First-principles data

Cd1 Cl2, freestanding sheet; PBE+D3(BJ); electron affinity: 4.03 eV
Pb1 Se1, freestanding sheet, bilayer, parallel stacking, Pb above a hollow site; rev-vdW-DF2 (remark: doubtful); ionization potential: 6.10 eV
TaS2, sheet, two layers, parallel, S over a deeper S; r²SCAN; density of states within about 0.2 eV of the Fermi level: 0.518 states/eV per atom
Co1 Cr1 Mn1 Rh1 [P4/nmm, no. 129], (1,1) superlattice; PET-OMat-S (machine-learned potential); shear modulus (Hill average): 72.69 GPa; Young's modulus (Hill average): 193.3 GPa
WS2, sheet, two layers, turned 180°, S over S; LDA; ionization potential: 5.79 eV
Te2 W1, freestanding sheet; r²SCAN+rVV10; calculated band gap: 1.16 eV
Al2 Mo1 N4 W1 [P3m1, no. 156], (1,1) superlattice; GGA-PBEsol; density of states within about 0.4 eV of the Fermi level: 0.582 states/eV per atom
Ti2InN [P63/mmc]; GGA-PBEsol; formation energy: -1.23 eV per atom
marcasite-type FeSe2 [Pnnm, no. 58]; GGA-PBEsol (remark: doubtful); mean electronic relative permittivity: 25.13; long-wavelength refractive index (mean over directions): 5.013
Ge1 Ru4 Sn1 Zn2 [P4/mmm, no. 123], (1,1) superlattice; MS2 (remark: doubtful: it includes the strain energy of another functional's geometry); formation energy: -0.10 eV per atom
Ag1 C1 Mn6 N1 Zn1 [P4/mmm, no. 123], (2,2) superlattice; PET-OMat-S (machine-learned potential); shear modulus (Hill average): 51.10 GPa; Young's modulus (Hill average): 129.2 GPa; elastic constant C11: 144.4 GPa; elastic constant C12: 33.55 GPa; elastic constant C13: 73.32 GPa; elastic constant C33: 205.4 GPa
Te2 Zr1, freestanding sheet; rev-vdW-DF2; work function: 5.06 eV